[harmonic transition-state theory on rev-vdW-DF2] loss of one Cl atom from adsorbed CH3Cl to the Rh(111) surface, leaving CH3* and Cl* (remark: this method missed its lab check on barriers): log10 k_fwd (s⁻¹) at 200 °C = 5.3, log10 k_fwd (s⁻¹) at 300 °C = 6.7, log10 k_fwd (s⁻¹) at 400 °C = 7.7, 300 °C reverse rate constant per site at unit coverages, log10(k/s⁻¹) = -3.9, log10 of the fraction of gas-phase collisions with the surface that lead to reaction at 300 °C = -3.5
[harmonic transition-state theory on optB88-vdW//rev-vdW-DF2] SiHN(CH3)2* dissociation into SiN(CH3)2* and H* on the Si-terminated C49-TiSi2(021) surface (a < c < b) (remark: the same calculation in rev-vdW-DF2 missed its lab check on barriers): log10 k_fwd (s⁻¹) at 200 °C = 10.5, log10 k_fwd (s⁻¹) at 300 °C = 11.3, log10 k_fwd (s⁻¹) at 400 °C = 11.8, 300 °C reverse rate constant per site at unit coverages, log10(k/s⁻¹) = 6.9
[harmonic transition-state theory on RPBE//rev-vdW-DF2] elementary step cyclo[CH2CH2CH2CH2CH2CH2]_ads → cyclo[CH2CH2CH2CH2CH2CH]_ads + H_ads at the Si-terminated Mo5Si3(110) surface (remark: no saddle was found on the path; the reactant is unbound in this method, so this means little): log10 k_fwd (s⁻¹) at 200 °C = -0.7, log10 k_fwd (s⁻¹) at 300 °C = 1.6, log10 k_fwd (s⁻¹) at 400 °C = 3.2
[harmonic transition-state theory on optB88-vdW//rev-vdW-DF2] the reaction Ru(CH3)Cl(CO)3* → RuCl(CO)3* + CH3* on Ru(0001) (remark: the same calculation in rev-vdW-DF2 missed its lab check on barriers; no saddle, as the path falls straight to the products): log10 k_fwd (s⁻¹) at 200 °C = 9.7, log10 k_fwd (s⁻¹) at 300 °C = 10.1, log10 k_fwd (s⁻¹) at 400 °C = 10.5, 300 °C reverse rate constant per site at unit coverages, log10(k/s⁻¹) = 4.3
[harmonic transition-state theory on r2SCAN+rVV10//rev-vdW-DF2] reaction SiH2Cl2* → SiHCl2* + H* on Ni/Si-terminated NiSi(111) precovered with 1.9 acac per nm², 1.54 nm² cell, acac: acetylacetonate (remark: the same calculation in rev-vdW-DF2 missed its lab check on clean surfaces' barriers): log10 k_fwd (s⁻¹) at 200 °C = 13.0, log10 k_fwd (s⁻¹) at 300 °C = 13.0, log10 k_fwd (s⁻¹) at 400 °C = 13.0, 300 °C reverse rate constant per site at unit coverages, log10(k/s⁻¹) = 3.9, log10 of the unblocked reaction probability per gas-surface encounter at 300 °C (no blocking by the layer) = 0.0
[harmonic transition-state theory on optB88-vdW//rev-vdW-DF2] reaction MoO2Cl2* + Si* → MoO2Cl* + SiCl* on Mo/Si-terminated tetragonal MoSi2(110) (remark: the same calculation in rev-vdW-DF2 missed its lab check on barriers): log10 of the forward rate constant in s⁻¹ at 200 °C, per site at unit coverages = 3.9, log10 of the forward rate constant in s⁻¹ at 300 °C, per site at unit coverages = 5.6, log10 of the forward rate constant in s⁻¹ at 400 °C, per site at unit coverages = 6.9, 300 °C reverse rate constant per site at unit coverages, log10(k/s⁻¹) = 8.9
[harmonic transition-state theory on RPBE//rev-vdW-DF2] the reaction SiF3CH3* → SiF2CH3* + F* on Si-terminated MnP-type RhSi(011) (axes b < a < c) (remark: the reactant is unbound in this method, so this means little): log10 k_fwd (s⁻¹) at 200 °C = 0.3, log10 k_fwd (s⁻¹) at 300 °C = 2.3, log10 k_fwd (s⁻¹) at 400 °C = 3.8
[harmonic transition-state theory on RPBE//rev-vdW-DF2] Mo(NH)Cl3(ad) → Mo(HCl)NCl2(ad) step on the Mo/N termination of β-Mo2N(001) (remark: the program warned about an electronic state; no saddle was found on the path): log10 k_fwd (s⁻¹) at 200 °C = -6.0, log10 k_fwd (s⁻¹) at 300 °C = -2.4, log10 k_fwd (s⁻¹) at 400 °C = 0.1
[harmonic transition-state theory on r2SCAN+rVV10//rev-vdW-DF2] surface step CH3OH* + Cl* → CH3O* + HCl* on the (110) face of tungsten (remark: the same calculation in rev-vdW-DF2 missed its lab check on barriers): log10 of the forward rate constant in s⁻¹ at 200 °C, per site at unit coverages = -1.2, log10 of the forward rate constant in s⁻¹ at 300 °C, per site at unit coverages = 1.5, log10 of the forward rate constant in s⁻¹ at 400 °C, per site at unit coverages = 3.5, 300 °C reverse rate constant per site at unit coverages, log10(k/s⁻¹) = 8.4
[harmonic transition-state theory on rev-vdW-DF2] decomposition of adsorbed CCO to adsorbed CO and adsorbed atomic carbon on the Mo(111) surface (remark: this method missed its lab check on barriers): log10 k_fwd (s⁻¹) at 200 °C = 5.8, log10 k_fwd (s⁻¹) at 300 °C = 7.1, log10 k_fwd (s⁻¹) at 400 °C = 8.0, 300 °C reverse rate constant per site at unit coverages, log10(k/s⁻¹) = 11.2
[harmonic transition-state theory on optB88-vdW//rev-vdW-DF2] CH3C(CH2)NCCHN* -> CH2C(CH2)NCCHN* + H* on δ-Ni2Si(100) with Ni termination, in the b < a < c setting (remark: the same calculation in rev-vdW-DF2 missed its lab check on barriers): log10 k_fwd (s⁻¹) at 200 °C = 5.1, log10 k_fwd (s⁻¹) at 300 °C = 6.4, log10 k_fwd (s⁻¹) at 400 °C = 7.3, 300 °C reverse rate constant per site at unit coverages, log10(k/s⁻¹) = 8.4
[harmonic transition-state theory on r2SCAN+rVV10//rev-vdW-DF2] reaction Ru(acac)2(CO)2* → Ru(acac)(CO)2* + acac* on Al-terminated RuAl(100), acac: acetylacetonate (remark: the same calculation in rev-vdW-DF2 missed its lab check on barriers): log10 k_fwd (s⁻¹) at 200 °C = 9.3, log10 k_fwd (s⁻¹) at 300 °C = 10.3, log10 k_fwd (s⁻¹) at 400 °C = 10.9, 300 °C reverse rate constant per site at unit coverages, log10(k/s⁻¹) = -8.7, log10 of the fraction of gas-phase collisions with the surface that lead to reaction at 300 °C = 0.0
[harmonic transition-state theory on r2SCAN+rVV10//rev-vdW-DF2] dissociation of adsorbed SiH3F into SiH3* and F* on Si-terminated t-WSi2(112) (tetragonal) (remark: the same calculation in rev-vdW-DF2 missed its lab check on barriers): log10 k_fwd (s⁻¹) at 200 °C = 4.8, log10 k_fwd (s⁻¹) at 300 °C = 5.9, log10 k_fwd (s⁻¹) at 400 °C = 6.6, 300 °C reverse rate constant per site at unit coverages, log10(k/s⁻¹) = -5.9, log10 of the fraction of gas-phase collisions with the surface that lead to reaction at 300 °C = -6.6
[harmonic transition-state theory on RPBE//rev-vdW-DF2] Langmuir–Hinshelwood step cyclo[C(CH2)CHCHCHCH](a) + O(a) → cyclo[C(CH)CHCHCHCH](a) + OH(a) over Ir(211): log10 of the forward rate constant in s⁻¹ at 200 °C, per site at unit coverages = -5.7, log10 of the forward rate constant in s⁻¹ at 300 °C, per site at unit coverages = -2.5, log10 of the forward rate constant in s⁻¹ at 400 °C, per site at unit coverages = -0.2, 300 °C reverse rate constant per site at unit coverages, log10(k/s⁻¹) = 2.5
[harmonic transition-state theory on r2SCAN+rVV10//rev-vdW-DF2] decomposition of surface-bound CH2CHCH to surface-bound C2H2 and CH2 on silicon-terminated CoSi2(111) (remark: the same calculation in rev-vdW-DF2 missed its lab check on barriers): log10 k_fwd (s⁻¹) at 200 °C = 3.9, log10 k_fwd (s⁻¹) at 300 °C = 5.5, log10 k_fwd (s⁻¹) at 400 °C = 6.6, 300 °C reverse rate constant per site at unit coverages, log10(k/s⁻¹) = 4.4
[harmonic transition-state theory on r2SCAN+rVV10//rev-vdW-DF2] reaction Al(CH3)3* → Al(CH3)2* + CH3* on Al/Ni-terminated NiAl(110) precovered with 4.3 CO per nm², 0.94 nm² cell (remark: the same calculation in rev-vdW-DF2 missed its lab check on clean surfaces' barriers; may be too fast, as any rise to the separated fragments isn't counted): log10 k_fwd (s⁻¹) at 200 °C = 11.5, log10 k_fwd (s⁻¹) at 300 °C = 11.8, log10 k_fwd (s⁻¹) at 400 °C = 11.9, log10 of the unblocked reaction probability per gas-surface encounter at 300 °C (no blocking by the layer) = 0.0
[harmonic transition-state theory on rev-vdW-DF2] Al(N(CH3)2)Br* → Al(N(CH3)2)* + Br* on Al-terminated Al3Ti(110) (remark: this method missed its lab check on barriers): log10 k_fwd (s⁻¹) at 200 °C = 4.4, log10 k_fwd (s⁻¹) at 300 °C = 6.1, log10 k_fwd (s⁻¹) at 400 °C = 7.1, 300 °C reverse rate constant per site at unit coverages, log10(k/s⁻¹) = 13.1
[harmonic transition-state theory on optB88-vdW//rev-vdW-DF2] the reaction Ta(NH2)Cl* → TaCl* + NH2* on N-terminated ε-TaN(10-11) (remark: the same calculation in rev-vdW-DF2 missed its lab check on barriers): log10 k_fwd (s⁻¹) at 200 °C = 6.0, log10 k_fwd (s⁻¹) at 300 °C = 7.2, log10 k_fwd (s⁻¹) at 400 °C = 8.1, 300 °C reverse rate constant per site at unit coverages, log10(k/s⁻¹) = 6.4
[harmonic transition-state theory on optB88-vdW//rev-vdW-DF2] elementary step CpAl(CH3CH(CH2)CH3)2* → CpAl(CH3CH(CH2)CH3)* + CH3CH(CH2)CH3* over IrAl(110) with mixed Al/Ir termination (remark: the same calculation in rev-vdW-DF2 missed its lab check on barriers): log10 k_fwd (s⁻¹) at 200 °C = 8.0, log10 k_fwd (s⁻¹) at 300 °C = 8.9, log10 k_fwd (s⁻¹) at 400 °C = 9.6, 300 °C reverse rate constant per site at unit coverages, log10(k/s⁻¹) = 4.8, log10 of the fraction of gas-phase collisions with the surface that lead to reaction at 300 °C = 0.0
[harmonic transition-state theory on optB88-vdW//rev-vdW-DF2] the reaction Al(N(CH3)2)F2* → Al(N(CH3)2)F* + F* on Al-terminated Al3Ta(110) (remark: the same calculation in rev-vdW-DF2 missed its lab check on barriers): log10 k_fwd (s⁻¹) at 200 °C = 5.1, log10 k_fwd (s⁻¹) at 300 °C = 6.7, log10 k_fwd (s⁻¹) at 400 °C = 7.8, 300 °C reverse rate constant per site at unit coverages, log10(k/s⁻¹) = 13.1, log10 of the fraction of gas-phase collisions with the surface that lead to reaction at 300 °C = 0.0
[harmonic transition-state theory on r2SCAN+rVV10//rev-vdW-DF2] the reaction CH3* → CH2* + H* on Si-terminated PtSi(011) (axes b < a < c) (remark: the same calculation in rev-vdW-DF2 missed its lab check on barriers): log10 k_fwd (s⁻¹) at 200 °C = -7.8, log10 k_fwd (s⁻¹) at 300 °C = -4.3, log10 k_fwd (s⁻¹) at 400 °C = -1.8, 300 °C reverse rate constant per site at unit coverages, log10(k/s⁻¹) = 2.9
[harmonic transition-state theory on RPBE//rev-vdW-DF2] the reaction CH2CHC* → CHCHC* + H* on Si-terminated HfSi(210) (axes b < c < a): log10 k_fwd (s⁻¹) at 200 °C = 1.3, log10 k_fwd (s⁻¹) at 300 °C = 3.3, log10 k_fwd (s⁻¹) at 400 °C = 4.7, 300 °C reverse rate constant per site at unit coverages, log10(k/s⁻¹) = 6.3
[harmonic transition-state theory on RPBE//rev-vdW-DF2] SiBrI* → SiI* + Br* on the Si-terminated Mo3Si(110) surface: log10 k_fwd (s⁻¹) at 200 °C = 9.1, log10 k_fwd (s⁻¹) at 300 °C = 9.7, log10 k_fwd (s⁻¹) at 400 °C = 10.2, 300 °C reverse rate constant per site at unit coverages, log10(k/s⁻¹) = 9.0
[harmonic transition-state theory on optB88-vdW//rev-vdW-DF2] the reaction CH3CH2CHC* → CH3CHCHC* + H* on Ni(111) (remark: the same calculation in rev-vdW-DF2 missed its lab check on barriers): log10 k_fwd (s⁻¹) at 200 °C = 4.6, log10 k_fwd (s⁻¹) at 300 °C = 6.0, log10 k_fwd (s⁻¹) at 400 °C = 7.1, 300 °C reverse rate constant per site at unit coverages, log10(k/s⁻¹) = 6.8